{"formula": "amorphous 3:2:1 indium-gallium-zinc oxide", "case": "O atom (neighbours Ga at 1.82 Å (which has 4 O), Ga at 1.88 Å (5 O), In at 2.10 Å (6 O); 3.42 Å from the defect) at an O vacancy holding two H (charge 0; as two H on metals; the missing O was bonded to 3 In and 1 Ga; nearest metals In at 2.1 Å, Ga at 2.2 Å, In at 2.4 Å, In at 2.4 Å and Ga at 3.7 Å)", "xc": "HSE06 ΔSCF on r2SCAN geometries", "remark": "not checked against measurements; a learned potential made the glass", "core-level O 1s binding-energy shift (relative to its element's mean in the defect-free film) [eV]": -0.89}
{"formula": "ferroelectric lithium metatantalate", "case": "substitutional palladium on the lithium site", "xc": "DD-RSH-CAM", "remark": "less sure for a partly filled d or f shell", "transition level above valence band (+3/+1) [eV]": 2.74, "transition level below conduction band (+3/+1) [eV]": 3.80, "transition level above valence band (+1/0) [eV]": 4.30, "transition level below conduction band (+1/0) [eV]": 2.24, "transition level above valence band (0/-1) [eV]": 4.98, "transition level below conduction band (0/-1) [eV]": 1.56}
{"formula": "clean MgO(100)", "case": "ordered monolayer of the carboxylic acid C13H26O2 (R-COOH → RCOO* + H*, R = dodecyl, H* on a surface anion), 3.79 molecules/nm², 1 per cell", "xc": "BEEF-vdW on rev-vdW-DF2 geometries", "remark": "not checked against measurements", "reaction energy per molecule (from the uncoated surface and the gas, negative if favourable) [eV]": -1.99}
{"formula": "interstitial Co in amorphous LaAlO₃", "case": "q = +3, midgap Fermi level, mean over the most stable site in each supercell", "xc": "PBEsol on r2SCAN geometries", "remark": "not checked against measurements; a learned potential made the glass", "solution energy (against bulk Co) [eV]": 2.50, "solution energy (against a free Co atom) [eV]": -3.32}
{"formula": "interstitial Be in amorphous TaC", "case": "initially placed in the largest voids and relaxed, averaged over sites", "xc": "r2SCAN", "remark": "a learned potential made the glass", "magnetic moment of Be (at the easiest hop's saddle) [μB]": 0, "distance from Be to its nearest atom (at the easiest hop's saddle) [Å]": 1.74}
{"formula": "one Fe atom on free-standing monolayer 1T-SnS2 with two S vacancies, one in each face and as close as they can be", "xc": "RPBE on r2SCAN+rVV10 geometries", "remark": "not checked against measurements; assumes that the spin changes freely; a lower state that displaces an atom of the sheet isn't counted", "barrier to pass through the sheet from its deepest site [eV]": 1.60}
{"formula": "COOH/Ir(211) with 1.6 EtCp nm⁻² preadsorbed", "case": "slab cell with a surface area of 1.82 nm²", "xc": "optB88-vdW//rev-vdW-DF2", "remark": "the same calculation in rev-vdW-DF2 missed its lab check on clean surfaces; the clean surface's cell may differ in width", "change in adsorption energy from the clean surface (positive if weaker) [eV]": -0.02}
{"formula": "wurtzite GaN", "sg": "P63mc", "case": "interstitial O, charge -2, C3v symmetry, local vibrational mode: the highest of 3 found about its light atoms, degenerate", "xc": "r2SCAN", "isotope shift of the harmonic wavenumber (¹⁸O in place of ¹⁶O at the defect's O) [cm-1]": -5.3, "isotope shift of the harmonic wavenumber (¹⁵N in place of ¹⁴N at an N 2.36 Å from the defect's O) [cm-1]": -22.8}
{"formula": "Al₇BN₈", "sg": "Cm, #8", "case": "interstitial titanium, ordered alloy", "xc": "G0W0@r2SCAN + r2SCAN relaxation energies", "remark": "a lower state may be missing; less sure for a partly filled d or f shell; a charge may not be stable; the host's gap may be too narrow; not converged with the cell's size; not checked against measurements", "transition level above valence band (-1/-2) [eV]": 4.04}
{"formula": "the aqueous oxidation of the Si-Si bond of SiF3-SiH2CH3 (a cluster model of carbon-doped silicon) by peracetic acid", "case": "3 further explicit waters, etchant at 1 mol/L, multistep oxidation", "xc": "r2SCAN-D4/SMD//B3LYP-D4", "remark": "this method missed its lab check", "Gibbs energy of the reactant complex relative to the separated reactants (25 °C) [kJ/mol]": 23.7, "Gibbs energy of the first transition state relative to the separated reactants (Si-O forms and H transfer, 25 °C) [kJ/mol]": 29.7, "Gibbs energy of the intermediate relative to the separated reactants (adduct, 25 °C) [kJ/mol]": 20.0, "Gibbs energy of the second transition state relative to the separated reactants (Si-O forms, Si-Si breaks, O-O breaks and H transfer, 25 °C) [kJ/mol]": 8.8, "Gibbs energy of the product complex relative to the separated reactants (25 °C) [kJ/mol]": -522.6}
{"formula": "InAlP₂", "sg": "P-4m2, #115", "case": "substitutional lead on the aluminum site", "xc": "HSE06", "remark": "this method missed its lab check on levels", "zero phonon line (hole capture at charge 0) [eV]": 1.46, "relaxation energy (hole capture at charge 0) [eV]": 0.27, "mean phonon energy (hole capture at charge 0) [meV]": 36, "lower bound on the Huang Rhys factor (hole capture at charge 0)": 7.6, "classical barrier to nonradiative capture (hole capture at charge 0) [eV]": 1.29, "emission peak if radiative (hole capture at charge 0) [eV]": 1.18}
{"formula": "gas-phase ion-pair formation e⁻ + CoCp(NH3) → CoCp⁻ + NH3⁺ + e⁻", "xc": "CCSD(T)//ωB97X-D3(BJ)", "remark": "not checked against measurements; some of this molecule's thresholds have a large triples correction; a structure keeps a stray imaginary mode", "thermochemical threshold energy at 0 K [eV]": 10.77}